When the gas-phase reaction Ti(NMe2)3(OEt) → Ti(NMe2)3(OH) + C2H4 is calculated with CCSD(T)//PBE0-D3(BJ) (remark: not checked against measurements), the Δ‡H at 298 K (one step) is 273.0 kJ mol⁻¹. We ran PBE0-D3(BJ)//ωB97X-D3(BJ) on the Si⁺ + NiPr2 + 2e⁻ product channel in the electron ionization of gas-phase Si(NiPr2) (remark: not checked against measurements) and found that its thermochemical threshold E_th(0 K) is 12.01 eV. We ran ωB97M-V//ωB97X-D3(BJ) on the formation of [IrH(CH3O)(acac)(CO)] by gas-phase oxidative addition of CH3OH to [Ir(acac)(CO)] (acac: acetylacetonate) and found that its Eckart transmission coefficient for the highest-energy transition state at 100 °C is 1, its Eckart transmission coefficient for the highest-energy transition state at 200 °C is 1, its Eckart transmission coefficient for the highest-energy transition state at 300 °C is 1 and its Eckart transmission coefficient for the highest-energy transition state at 400 °C is 1. We ran r²SCAN+rVV10 on the removal of one surface atom as H2O(g) on initially clean amorphous HfO2 after adsorption of 15.1 HF/nm² (1.20 nm² slab cell) (remark: not checked against measurements; a rebuilt layer, which a real surface needn't reach; an upper bound; one patch of a glass that a learned potential made) and found that its energy cost of removal at the easiest site found, with any ligands abstracted from the surface is 0.90 eV. We ran r²SCAN+rVV10 on the reaction Si-CH3 + H2O → Si-OH + CH4 of one molecule with one Si-CH3 bond in hydrogenated amorphous SiCN with 39 atomic percent hydrogen (simulated as Si36N22C28H54) (one bond chosen as representative, 1.87 Å long, coordination 2 N + 2 C at the attacked Si and 3 H + 1 Si at the leaving C, angles to the bond at that C 110°, 111°, 113°) (remark: the glass is a bond-switching model) and found that its ZPE(pre-reaction complex) − ZPE(free molecule) − ZPE(empty glass) is 0.09 eV, its ZPE correction to the TS energy (relative to the gas-phase molecule and the empty glass) is -0.03 eV and its ZPVE correction to the reaction energy (free molecule and guest-free glass as reactants, by-product released to the gas phase) is 0.04 eV. We ran rev-vdW-DF2 on *CH3NCH2 → *CH3NCH + *H on NiSi2(111) (Si-terminated) (remark: not checked against measurements) and found that its reaction energy with each species adsorbed separately is 0.32 eV. When off-center C_Pt in Pt2Al3 (P-3m1, #164) is calculated with DFT (r2SCAN), the relaxation volume V_rel calculated with a supercell of 180 lattice sites is -5.0 Å³, the nearest defect atom–Al distance is 1.93 Å, the distance of the C defect atom from the centre of its site is 0.83 Å and the Bader net charge of the carbon atom forming the defect is -2.98 e. We ran HISS on cadmium substituting for aluminum in AlN (net magnetization 1 μB (q = 0), 0 μB (q = -1)) (remark: such barriers missed their lab check, and real ones can be far lower) and found that its E_b (Marcus), hole capture, q = -1 is 0.14 eV.